monoclinic HfO2 (P21/c), (F_i + Y_Hf) complex, energetically preferred configuration in each charge state by DD-r²SCAN (remark: not checked against measurements) => relaxation volume for q = -2, EF at the VBM 12.0 Å^3, relaxation volume ΔV_rel of the -2 charge state, Fermi energy at the conduction band edge 9.5 Å^3, strain derivative of the defect formation energy, dE_f/dε, for biaxial tension in the (001) plane, q = -2, EF at the VBM -130 meV/%, formation energy change per unit tensile strain under [100] uniaxial stress, q = -2, EF at the valence band maximum -99 meV/%
F⁻(aq) with NH4⁺(aq) cleaving the Si-Si bond of Si(OH)F-Si on an edge of a ten-atom silicon cluster capped with H modelling a (100) surface, reactants plus 3 explicit H2O, preformed etchant complex conc. 1 M, associative mechanism by LC-ωPBE-D3(BJ)/SMD//B3LYP-D4 (remark: this method missed its lab check) => ΔG‡(25 °C, largest rise from reactants or any earlier minimum) 50.8 kJ/mol, log10(k_Eyring/s⁻¹) per bond at 25 °C with 1 mol/L pre-associated etchant 3.9
the reaction Ni(Me-amd)2(g) + 2 HCHO(g) → Ni(s) + 2 C2H2(g) + 4 HCN(g) + 2 CO(g) + 7 H2(g), Me-amd: N,N'-dimethylacetamidinate by CCSD(T) with measured sublimation enthalpies => 298 K reaction enthalpy 8.94 eV
a shorted capacitor of wurtzite Al0.67Sc0.33N (0001) between W(110) electrodes, 8 cation planes thick, ordered alloy with zigzag chains of the rarer cation, bcc W strained to fit the film, abrupt single-domain model, with 1/3 N added for each outermost cation at its top interface, at the bottom electrode by PBEsol with a finer k-mesh on r²SCAN+rVV10 geometries (remark: the same calculation in r2SCAN+rVV10 missed its lab check; includes any change in the interface's bonding) => Φn(P away from electrode) − Φn(P toward electrode) -0.47 eV
wurtzite GaN with Sr on 25% of the cation sites and Si on 25% of the cation sites, stress-free, one quasi-random Ga24Sr12Si12N48 cell by PBEsol (remark: not checked against measurements) => c-axis longitudinal acoustic velocity with piezoelectric stiffening 6.92 km/s
Ni_2/β-Si3N4(10-10) with surface NH2 and NH densities of 4.5 and 4.5 nm⁻², respectively by r²SCAN+rVV10 (remark: this method missed its lab check; reactions weren't searched for, so a lower one may exist) => energy of the surface-bond-breaking configuration relative to the lowest-energy intact configuration -0.95 eV
zinc-blende CdTe (F-43m), Tc on Cd's site, net spin 4 μB at charge +1 and 5 μB at charge 0 by DD-r²SCAN (remark: the spin is unsure; such values missed their lab check) => vertical emission energy for radiative capture of an electron by the defect in charge state +1 1.22 eV, Franck-Condon photoionization energy for hole release from charge +1 0.58 eV
cubic BN (F-43m) containing 1.3×10²¹ cm⁻³ substitutional Ge on B sites (1.56% site fraction), periodic neutral impurities, r2SCAN lattice of the undoped host, spin-orbit coupling neglected by LAK on r²SCAN geometries (remark: the same calculation in HSE06 missed its lab check) => EF relative to the VB edge 5.873 eV, optical effective mass of electrons m*_opt 0.430 m_0, bare plasma frequency ωp 2.07 eV
heavily carbon-doped InAlP2 (P-4m2) with 12.5% indium-site substitution (1.4×10²¹ cm⁻³), ordered-alloy crystal, periodically repeated neutral dopant, fixed undoped r2SCAN cell, mirror-only (m) site, no spin–orbit coupling by TASK on r²SCAN geometries (remark: not checked against measurements; another form is close in energy, and other methods may prefer it; the valence band edge is ill-defined) => calculated first moment of the lowest minority-spin in-gap impurity band above the VBM 0.07 eV, calculated bottom of the lowest in-gap impurity band (minority spin) above the VBM -0.18 eV, calculated upper band edge of the lowest minority-channel dopant band within the bandgap, referenced to the VBM 0.39 eV, electron occupation of the lowest spin-down (minority) impurity band in the gap 100 %, PDOS weight on C of the lowest minority-spin in-gap impurity state 2 %, contribution from atoms neighbouring the C impurity to the lowest-lying minority-spin defect band in the gap 49 %
the aqueous cleavage of the Ga-O bond of Ga(OH)2(H2O)-OZn(OH)(H2O)2 (a cluster model of an oxide of In, Ga, Zn or Sn, such as IGZO or ITO) by water, 3 further explicit waters, in pure water, hydrolysis by PBE0-D3(BJ)/SMD//B3LYP-D4 (remark: this method missed its lab check; the metal has fewer neighbors than in many solids, so may react far more easily than its film; the metal may hold too few waters; ωB97M-V's barriers on metals are below measured ones; forms with a further bridge, which can be much lower, were left out) => ΔG‡(25 °C, largest rise from reactants or any earlier minimum) 48.8 kJ/mol, log10 of the pseudo-first-order Eyring rate constant per bond in s⁻¹ at 25 °C in pure water 4.2
an N vacancy near the interface of pseudomorphic Al0.5Ga0.5N on GaN(0001), 1.0 Å into the Al0.5Ga0.5N from interface 1, the Ga face, (0001), of GaN against Al0.5Ga0.5N, total charge +2, reaction: H in the N vacancy → the vacancy + H on a nearby anion by HISS + transition-state theory with a kT/h prefactor (remark: one path at one site in one model; not checked against measurements) => decadic logarithm of the forward rate constant in 1/s, corrected for zero-point energy, at 125 °C -20.5, decadic logarithm of the forward rate constant in 1/s, corrected for zero-point energy, at 400 °C -6.6
ordered inverse spinel Zn2SnO4 (P4122), Re on Sn's site by HSE06 => dNN(Re–O) at q = +3 1.77 Å, Re dopant offset from the lattice site at q = +3 0.09 Å, dNN(Re–O) at q = +2 1.77 Å, Re dopant offset from the lattice site at q = +2 0.06 Å, dNN(Re–O) at q = +1 1.89 Å, Re dopant offset from the lattice site at q = +1 0.00 Å
wurtzite AlN (P63mc), Ge on Al's site next to a vacancy of N, net spin 0 μB at charge 0 and 1 μB at charge -1, in a metastable form at charge 0 by DD-r²SCAN (remark: one charge is never the lowest (negative U)) => configuration-coordinate difference ΔQ between the q = 0 and q = -1 equilibrium geometries 1.56 amu^½ Å, maximum ionic displacement between the 0 and -1 charge states 0.17 Å
zinc blende ZnSe, H_i, N↑ − N↓ equivalent to 1 μB at q = 0 and 0 μB at q = -1 by HSE06 (remark: one charge is never the lowest (negative U); such barriers missed their lab check, and real ones can be far lower) => classical thermal barrier for electron capture from the 1D configuration-coordinate model, starting charge state 0 0.04 eV, ΔEb for e⁻ capture (Marcus), initial charge state 0 0.03 eV, nonradiative hole capture barrier in the Marcus approximation, charge state -1 before capture 0.02 eV
rutile (TiO2), (F_O + Al_Ti) complex, charge -1, spin 1/2, about C1 symmetry, nucleus: O with 3 Ti at 1.88 to 2.03 Å, 2.03 Å from the atom with the most spin, mean of 2 alike by r²SCAN on HSE06 geometries (remark: in a test radical the isotropic part was over 25% off the all-electron value) => a_iso(¹⁷O) 3.63 MHz, anisotropic ¹⁷O hyperfine coupling constant b (A∥ = a + 2b) -1.88 MHz
zinc-blende InP (F-43m), interstitial P, net spin 0 μB at charge +1 and 1 μB at charge 0 by r²SCAN (remark: this method missed its lab check) => transition level ε(+/0) measured from the VBM 0.73 eV, donor ionization energy (+/0) 0.30 eV
amorphous In-Ga-Zn oxide (In:Ga:Zn = 1:3:6), nearest metal to an H on metal at an O vacancy holding one H (charge +1) by HSE06 ΔSCF on r²SCAN geometries (remark: not checked against measurements; a learned potential made the glass; without the cell's charged background, about 0.2 eV higher per unit of positive charge; some sites include a lasting rearrangement of the glass) => average Ga 2p chemical shift at 13 gallium sites from the mean gallium binding energy in the defect-free film 0.19 eV, min. ΔBE(Ga 2p) (13 Ga sites, vs. mean Ga BE of the defect-free film) -0.20 eV, Ga 2p BE shift vs. the defect-free film's Ga mean (highest of 13 sites occupied by Ga) 0.58 eV, average Zn 2p chemical shift at 9 zinc sites from the mean zinc binding energy in the defect-free film 0.45 eV, min. ΔBE(Zn 2p) (9 Zn sites, vs. mean Zn BE of the defect-free film) 0.14 eV, Zn 2p BE shift vs. the defect-free film's Zn mean (highest of 9 sites occupied by Zn) 0.69 eV
gas-phase dissociative ionization e⁻ + Bi(NMe2)2 → Bi(NMe2) + NMe2⁺ (rearranged) + 2 e⁻ by CCSD(T)//ωB97X-D3(BJ) (remark: not checked against measurements; a ground state's spin is unsure) => thermodynamic energy threshold E_thr at 0 K 7.18 eV
zinc blende GaP, Hg_Ga, energetically preferred configuration in each charge state by HSE06 (remark: not checked against measurements) => minimum principal component of the elastic dipole tensor for q = 0 (positive = expansive) 0.3 eV, middle principal value of the elastic dipole tensor Pij at q = 0 (positive = expands the crystal) 6.9 eV, elastic dipole tensor, max. principal value (q = 0, > 0 for expansion) 6.9 eV
third intermediate in the aqueous cleavage of the Si-N bond of Si(OH)3-NHSiH3 (a cluster model of silicon nitride) by F⁻, 2 further explicit waters, etchant at 1 mol/L, associative path; at this point: adduct by ωB97M-V/SMD//B3LYP-D4 => Wiberg bond order between the central Si and the leaving N 0.32, IAO charge on the central Si atom 1.86 e, leaving N atom charge (IAO) -0.94 e, Si-F Wiberg bond order (new bond) 0.49
initially bare α-Al2O3(0001), after replacing 5.1 O per nm² by S, A = 1.37 nm² per surface cell by r²SCAN+rVV10 (remark: a rebuilt layer, which a real surface needn't reach; from a provisional projection) => avg. ICOHP (Al–O back bonds, intact), before modification, surface Al binding 1 added S -5.67 eV, ICOHP_avg,after of retained Al–O back bonds for surface Al coordinated by 1 added S -5.44 eV
NiCl2 + HI → NiClI + HCl (gas-phase protonolysis) by ωB97X-D3(BJ) => Δ‡S at 298 K and 1 bar (triplet path, vs. separated reactants) -113.3 J/(mol K), zero-point energy contribution to the activation enthalpy relative to the separated reactants on the triplet pathway -2.9 kJ/mol
bare Cu2O(111), surface O atom (bonded to 3 Cu, and to Si of the adsorbate; 0.3 Å above the adsorbate-free surface's top heavy atom) beside reacted Si2Cl6 (split into Cl4Si2 (on Cu and O) and 2 × Cl (on Cu)), coverage 0.81 per nm² by r²SCAN ΔSCF on r²SCAN+rVV10 geometries (remark: its lab check passed, but had no case like this; another termination may be more stable; the surface is metastable, as it has a lower form; other products may be lower) => O 1s BE shift from the substrate line (initial-state part only) -0.23 eV
TS for the homogeneous vapor-phase exchange of ligands that converts TaI5 and TiCl4 into TaClI4 and TiCl3I, singlet pathway, elementary step 2 of 2 by ωB97X-D3(BJ) => distance between the Ta and I atoms whose bond is broken in the reaction 2.86 Å, tantalum-iodine bond order from Mayer analysis for the bond that the reaction breaks 0.64, distance between the Ti and Cl atoms whose bond is broken in the reaction 3.62 Å, titanium-chlorine bond order from Mayer analysis for the bond that the reaction breaks 0.03, Ta–Cl distance (bond formed in the reaction) 2.32 Å, Mayer bond order of the Ta–Cl bond formed in the reaction 1.16